Calculated properties

A (100)-oriented surface of C₄CrMo₃ in Imm2 (5.7 Å slab) was studied in BLYP, where its density of electronic states g(E) within roughly 0.2 eV on either side of the Fermi level equals 0.611 states/eV per atom.